interstitial H near the interface of amorphous Al2O3 on amorphous InGa3Zn2O8, 3.0 Å into the amorphous InGa3Zn2O8 from interface 2, bonded to 1 O at charge +1, bonded to 1 Ga + 1 In at charge -1
functional: r2SCAN meta-GGA
remark: one site in one model; a metastable level in HSE06; the glass itself may hold the carrier; not converged with the cell's size; the same calculation in HSE06 missed its lab check
0/-1 CTL referenced to the VBM of amorphous InGa3Zn2O8: 0.20 eV

an O vacancy with added N near the interface of amorphous HfO2 on amorphous InGa3Zn2O8, 2.5 Å into the amorphous InGa3Zn2O8 from interface 1
functional: HSE06 hybrid DFT
remark: one site in one model; the glass itself may hold the carrier; includes a wider rearrangement of the stack; its depth differs with its charge; this method missed its lab check
+4/+1 CTL referenced to the VBM of amorphous InGa3Zn2O8: 2.30 eV
+4/0 CTL referenced to the VBM of amorphous InGa3Zn2O8: 2.30 eV